With DFT (r2SCAN), we obtain for Ba3In2O5F2 (I4/mmm) an electron effective mass m* of 0.36 m_e.